Simulation summary

NiTaO4 [I41md] / r²SCAN / bulk modulus B: 203 GPa